Calculations on the dissociation of Si₃H₈* into SiH₃SiH₂* and SiH₃* on the Co/Si-terminated CoSi(100) surface precovered with 13.7 Si atoms per nm² (A = 1.17 nm²) with rev-vdW-DF2 (remark: this method missed its lab check on clean surfaces' barriers; it binds differently on the clean surface) yield a transition-state energy relative to that on the clean surface, both referenced to the gas phase of 3.44 eV.
With ωB97X-D3(BJ), we obtain for gaseous Zr(NCO)(NMe2)3⁺ (doublet, cation of: tris(dimethylamido)(isocyanato)zirconium) a Hirshfeld partial charge on zirconium of 0.80 e, a Hirshfeld charge on the NCO ligand of -0.25 e, a lowest Hirshfeld group charge among the N(CH3)2 ligands of 0.01 e, a most positive Hirshfeld partial charge on a single N(CH3)2 ligand of 0.40 e, a Hirshfeld spin population on the Zr atom of -0.02 and a Hirshfeld spin population on the NCO ligand of 0.00.
Calculations on the step Mo((CH₃)₃CN)2(N(CH₃)₂)2* ⟶ Mo((CH₃)₃CN)2(N(CH₃)₂)* + N(CH₃)₂* over Mo(321) bearing 5.4 × 10¹⁴ CH₃ cm⁻² (A = 1.67 nm²) with harmonic transition-state theory on rev-vdW-DF2 (remark: this method missed its lab check on clean surfaces' barriers; the barrier may be far too high, as the path may not begin at the reactant's lowest pose; the saddle has no imaginary mode on a rigid slab; the layer rearranges into a higher form than its reference, and a lower one may exist; the search may have missed a lower arrangement of the layer; may be too fast, as any rise to the separated fragments isn't counted) yield a log10 of the reactive sticking coefficient at 300 °C, neglecting site blocking by the layer of -5.0.
Calculations on the Sc_{Ga}-In_{Ga} complex in hexagonal GaN (charge 0, atom: Sc with 4 N at 2.05 to 2.07 Å, part of the defect) with PBEsol ΔSCF on r2SCAN geometries (remark: such values missed their lab check, which had only other elements) yield a Sc 2p core-level shift with respect to Sc_Ga in the 0 charge state of -0.06 eV.